First-principles data

HF/H₃PO₄-driven aqueous cleavage of the Si-O bond in the SiO_xN_y model cluster Si(NH₂)₃-OSiH₃, with 3 extra water molecules treated explicitly, 1 mol L⁻¹ preassembled etchant, via an associative pathway
functional: r2SCAN-D4/SMD//B3LYP-D4
remark: this method missed its lab check; the change with temperature is unreliable; probably overstates the barrier, as another protonated group would leave first; a deeper minimum may come first, from which it would be higher
decadic logarithm of the Eyring–Polanyi rate per bond in s⁻¹ at 80 °C with the pre-formed etchant complex at 1 mol dm⁻³: -1.5
decadic logarithm of the Eyring–Polanyi rate per bond in s⁻¹ at 160 °C with the pre-formed etchant complex at 1 mol dm⁻³: 1.2

the aqueous oxidation of the Si-Si bond of SiH(SiH3)F-SiH3 (a cluster model of silicon) by H2O2 with HCl, 3 further explicit waters, etchant at 1 mol/L, its parts already together, multistep oxidation
functional: r2SCAN-D4/SMD//B3LYP-D4
remark: this method missed its lab check; the change with temperature is unreliable
decadic logarithm of the Eyring–Polanyi rate per bond in s⁻¹ at 80 °C with the pre-formed etchant complex at 1 mol dm⁻³: 2.3

the aqueous cleavage of the Mo-O bond of MoO2(OH)-OMoO2OH (a cluster model of MoO3) by HF2⁻, no further explicit waters, etchant at 1 mol/L, a path on which the metal first binds the new group
functional: ωB97M-V/C-PCM//B3LYP-D4
remark: this method missed its lab check; the change with temperature is unreliable; another path, with a much lower barrier, may be taken instead; the metal has fewer neighbors than in many solids, so may react far more easily than its film; the metal may hold too few waters; with so few waters the barrier may be far off; ωB97M-V's barriers on metals are below measured ones; forms with a further bridge, which can be much lower, were left out
log10 k (Eyring, per bond, k in s⁻¹, 80 °C, 1 M etchant): 12.4

aqueous cleavage of the Sn-O bond of Sn(OH)3-OGa(OH)2(H2O) (a cluster model of an oxide of In, Ga, Zn or Sn, such as IGZO or ITO) by H2O2 (keeping its O-O bond), microsolvated by 3 extra waters, 1 mol/L etchant, metal binds the entering ligand first
functional: LC-ωPBE-D3(BJ)/SMD//B3LYP-D4
remark: this method missed its lab check; the metal has fewer neighbors than in many solids, so may react far more easily than its film; the metal may hold too few waters; ωB97M-V's barriers on metals are below measured ones; forms with a further bridge, which can be much lower, were left out
log10 k (Eyring, per bond, k in s⁻¹, 25 °C, 1 M etchant): 4.3

NH₃-assisted hydrolysis of the Si–Si bond in the silicon cluster model SiH₂F-SiH₃ in aqueous solution, associative attack at 1 molar etchant, with 3 more water molecules included explicitly
functional: DLPNO-CCSD(T)/CBS//B3LYP-D4 plus ωB97M-V/SMD solvation
remark: this method missed its lab check; the change with temperature is unreliable
log10 k (Eyring, per bond, k in s⁻¹, 80 °C, 1 M etchant): 3.2

the aqueous cleavage of the Si-O bond of Si(CH3)(OH)2-OSiH3 (a cluster model of a low-k organosilicate) by H2O2 (keeping its O-O bond), 3 further explicit waters, etchant at 1 mol/L, associative path
functional: PBE0-D3(BJ)/SMD//B3LYP-D4
remark: this method missed its lab check; the change with temperature is unreliable
log10 k (Eyring, per bond, k in s⁻¹, 80 °C, 1 M etchant): -3.2

ClO⁻-mediated Ge–Ge bond oxidation of the Ge model cluster GeH₂(OH)–GeH₃ in water, reactants plus 3 explicit H2O, etchant conc. 1 M, multistep oxidative route
functional: LC-ωPBE-D3(BJ)/SMD//B3LYP-D4
remark: this method missed its lab check; the change with temperature is unreliable; only the oxidant's O transfer was searched, and its Cl transfer may be much faster; ωB97M-V's barriers for Ge and SiGe are far above those from measured etch rates
log10 k (Eyring, per bond, k in s⁻¹, 80 °C, 1 M etchant): -7.0

the aqueous cleavage of the Ge-O bond of GeF3-OSi(OH)3 (a cluster model of a silicate of Ge) by F⁻, 3 further explicit waters, etchant at 1 mol/L, associative path
functional: PBE0-D3(BJ)/SMD//B3LYP-D4
remark: this method missed its lab check; the change with temperature is unreliable
log10 k (Eyring, per bond, k in s⁻¹, 80 °C, 1 M etchant): 7.7

SiH₃-SiH₃ silicon cluster model with its Si-Si bond oxidized by H₂O₂ in aqueous solution, reactants plus 6 explicit H2O, etchant conc. 1 M, multistep oxidative route
functional: PBE0-D3(BJ)/SMD//B3LYP-D4
remark: this method missed its lab check; the change with temperature is unreliable
log10 k (Eyring, per bond, k in s⁻¹, 80 °C, 1 M etchant): -5.1

aqueous-phase hydrolysis of the Zr-O linkage by water in the Zr(OH)₃-OZr(OH)₃ cluster representing ZrO₂, hydrolysis pathway, in pure water, 4 extra water molecules treated explicitly
functional: PBE0-D3(BJ)/SMD//B3LYP-D4
remark: this method missed its lab check; the change with temperature is unreliable; the metal has fewer neighbors than in many solids, so may react far more easily than its film; the metal may hold too few waters; ωB97M-V's barriers on metals are below measured ones; forms with a further bridge, which can be much lower, were left out
log10(k_Eyring/s⁻¹) per bond at 80 °C in pure water: 6.1
log10(k_Eyring/s⁻¹) per bond at 160 °C in pure water: 7.3

aqueous-phase Si–Si bond scission in the SiH₂(OH)-SiH₃ cluster model of Si through acid hydrolysis by H₃O⁺, adduct-free direct pathway, 1 M etchant, 3 added explicit waters
functional: DLPNO-CCSD(T)/CBS//B3LYP-D4 plus ωB97M-V/SMD solvation
remark: this method missed its lab check; the change with temperature is unreliable; probably too high, as the hydronium must stay beside the bond
log10 k (Eyring, per bond, k in s⁻¹, 80 °C, 1 M etchant): -12.9
log10 k (Eyring, per bond, k in s⁻¹, 160 °C, 1 M etchant): -10.0

the aqueous cleavage of the Si-O bond of Si(OH)2-O in the ring Si(OH)2O(SiH2O)2 (a cluster model of strained SiO2) by H3PO4 with H3O⁺, 3 further explicit waters, etchant at 1 mol/L, its parts already together, associative path
functional: PBE0-D3(BJ)/SMD//B3LYP-D4
remark: this method missed its lab check; the change with temperature is unreliable
decadic logarithm of the Eyring–Polanyi rate per bond in s⁻¹ at 80 °C with the pre-formed etchant complex at 1 mol dm⁻³: 1.5
decadic logarithm of the Eyring–Polanyi rate per bond in s⁻¹ at 160 °C with the pre-formed etchant complex at 1 mol dm⁻³: 1.6

aqueous-phase hydrolysis of the Sc-N linkage by water in the Sc(OH)F(H₂O)-NHSc(OH)₂(H₂O) cluster representing ScN, hydrolysis pathway, in pure water, 3 extra water molecules treated explicitly
functional: LC-ωPBE-D3(BJ)/SMD//B3LYP-D4
remark: this method missed its lab check; the change with temperature is unreliable; the metal has fewer neighbors than in many solids, so may react far more easily than its film; the metal may hold too few waters; ωB97M-V's barriers on metals are below measured ones; forms with a further bridge, which can be much lower, were left out
log10(k_Eyring/s⁻¹) per bond at 80 °C in pure water: 3.9
log10(k_Eyring/s⁻¹) per bond at 160 °C in pure water: 4.9

aqueous cleavage of the Si-Sb bond of Si(OH)3-SbH2 (a cluster model of antimony-doped silicon) by HF, associative attack at 1 molar etchant, with 3 more water molecules included explicitly
functional: ωB97M-V/C-PCM//B3LYP-D4
remark: this method missed its lab check; the change with temperature is unreliable
log10 k (Eyring, per bond, k in s⁻¹, 80 °C, 1 M etchant): 1.5

the aqueous oxidation of the Ge-Ge bond of Ge(GeH3)(OH)2-GeH3 (a cluster model of germanium) by Br2, 3 further explicit waters, etchant at 1 mol/L, one-step oxidation
functional: r2SCAN-D4/SMD//B3LYP-D4
remark: this method missed its lab check; the change with temperature is unreliable; ωB97M-V's barriers for Ge and SiGe are far above those from measured etch rates
log10 k (Eyring, per bond, k in s⁻¹, 80 °C, 1 M etchant): 4.9

the aqueous cleavage of the Si-Si bond of SiF3-Si(SiH3)2GeH3 (a cluster model of SiGe) by F⁻, 3 further explicit waters, etchant at 1 mol/L, associative path
functional: LC-ωPBE-D3(BJ)/SMD//B3LYP-D4
remark: this method missed its lab check; the change with temperature is unreliable; the vibrations don't confirm a saddle
log10 k (Eyring, per bond, k in s⁻¹, 80 °C, 1 M etchant): 3.3